Zr₂N in P-3m1, no. 164 by BEEF-vdW -> resistivity–mean free path product in the basal plane 10.62 10⁻¹⁶ Ω m², ρλ along the c-axis 8.945 10⁻¹⁶ Ω m²